Simulation summary

Q: What does DFT-PBEsol give for InYO₃ [Pna2₁]?
A: The hole mass (harmonic mean over directions) is 1.520 m_e, the shear modulus (Hill average) is 57.33 GPa, the Young's modulus (Hill average) is 152.5 GPa, the Poisson's ratio (Hill average) is 0.330 and the longitudinal speed of sound in a polycrystal is 5.912 km/s.

Q: What does DFT-PBEsol give for Pd₇V [I4/mmm] (-1% uniaxial deformation along [110]) (remark: without LO-TO splitting)?
A: The highest zone-center phonon is 229 cm⁻¹.

Q: What does MACE-MPA-0 (machine-learned potential) give for Ga₂ZnPt₂ [P3̄m1]?
A: The bulk modulus is 132 GPa.

Q: What does hybrid DFT (HSE06) give for NiGe [Pmmn] (lattice parameters set to NiSi values)?
A: The density of states within about 0.2 eV of the Fermi level is 0.197 states/eV per atom and the mean Fermi velocity is 8.356 10⁵ m/s.

Q: What does evGW0@PBEsol give for GeTiO₄ [Cc] ((100) plane strained biaxially by +1%) (remark: doubtful: the step to a band edge, which was taken from another method's bands, may not hold here)?
A: The computed band gap is 7.22 eV.

Q: What does DFT-PBEsol give for Tl₂RbGd₃S₆ [C2/m]?
A: The lattice constant a is 6.971 Å, the lattice constant b is 12.07 Å, the lattice constant c is 7.772 Å, the density is 6.164 g/cm³, the mean distance to the nearest neighbour is 2.858 Å and the β of the conventional cell is 107.4 °.

Q: What does DFT (LDA) give for Cu4In3AuSn4 [I-42m] (remark: doubtful)?
A: The density of states within about 0.4 eV of the Fermi level is 0.373 states/eV per atom.

Task: estimate the DFT-PBEsol result for LaY3Ni4 [Cm].
Answer: density of states within about 0.4 eV of the Fermi level 0.764 states/eV per atom, shear modulus (Hill average) 24.56 GPa, Young's modulus (Hill average) 66.67 GPa, highest zone-centre vibration of the computed cell 178.5 cm⁻¹, energy of mixing from LaNi and YNi in the Cmcm structure 6.290 meV/atom and Poisson's ratio (Hill average) 0.357

Task: estimate the r2SCAN+SOC result for TaNb₂TiC₃ [R3m].
Answer: density of states within about 0.2 eV of the Fermi level 0.514 states/eV per atom

Q: What does DFT (r2SCAN) give for CuNa₂RbO₂ [I4/mmm] (lattice parameters set to CsNa₂CuO₂ values)?
A: The mean distance to the nearest neighbour is 2.231 Å and the mean distance from the Rb site to its 22 nearest neighbours is 3.469 Å.

Q: What does DFT-PBEsol give for AgGa2BiTe2 [I-4m2]?
A: The volume is 30.6 Å³ per atom.

Task: estimate the PET-OMat-S (machine-learned potential) result for GaLa₅ [Cmmm] (remark: without LO-TO splitting).
Answer: highest zone-center phonon 96 cm⁻¹